DFT results

When O5PbTi2(100) surface [#59] (5.6 Å thick) is calculated with HSE06, the computed band gap Eg is 4.1 eV.

When Au5CuSn4 [#79] is calculated with HSE06, the computed band gap Eg is 0.0 eV.

We ran HSE06 on Br2Cl4Rb2Ru [#139] (remark: doubtful: the run may have ended in a false, metastable or unconverged electronic or spin state) and found that its computed band gap Eg is 0.0 eV.

When ullmannite-type IrSbSe(001) surface [#198] (12.4 Å thick) is calculated with vdW-DF-cx, the computed band gap Eg is 0.3 eV.

When the (110) surface of GaAlNP [Pmc21] (9.1 Å film) is calculated with PBEsol, the computed band gap Eg is 1.4 eV.

When Cd6TeSe5 [P1] is calculated with HSE06 (remark: doubtful), the computed band gap Eg is 0.8 eV.

When CuHfTi(110) surface [#107] (10.7 Å thick) is calculated with HSE06, the computed band gap Eg is 0.0 eV.

We ran HSE06 on the (010) surface of Hg3S2Se [Cc] (12.7 Å film) and found that its computed band gap Eg is 1.1 eV.

We ran HSE06+D3 on SSeSi [#14] and found that its computed band gap Eg is 3.9 eV.

When CuMgO4Si [#74] is calculated with HSE06, the computed band gap Eg is 2.9 eV.

When Ca2MgN4W(010) surface [#31] (12.8 Å thick) is calculated with HISS, the computed band gap Eg is 2.8 eV.

When a (110) film of Pt4Pd5Zn4 (about 14 Å thick (on the ordered crystal's own axes), with Au for the outermost Pt) is calculated with HISS, the computed band gap Eg is 0.0 eV.

We ran HSE06 on Br5Cs2Ni(100) surface [#107] (15.0 Å thick) and found that its computed band gap Eg is 1.0 eV.

We ran HSE06 on Pd8Pt2Sn(001) surface [#12] (5.9 Å thick) and found that its computed band gap Eg is 0.0 eV.

We ran HISS on CoIn(10-11) surface [#191] (10.4 Å thick) and found that its computed band gap Eg is 0.0 eV.

When the (010) surface of Ca2RuSi2 [C2/m] (6.4 Å film) is calculated with r²SCAN, the computed band gap Eg is 0.0 eV.